First-principles data

compound  symmetry  system  functional  remark  CBM effective mass [mₑ]
ordered InSe₀.₅S₀.₅  P-6m2, No. 187  -1.5% uniaxial strain along [11-20]  PBE+D3(BJ)  doubtful: the differences between the cells may be largely numerical noise or rounding  0.11